## Ge2Sb2Se5 [P-3m1, trigonal], freestanding sheet, 2-layer stack
rSCAN results
ionization energy: 5.07 eV

## Zn2AsBr [R3m, rhombohedral], freestanding sheet, 1-layer
optB88-vdW results
computed direct band gap: 0.289 eV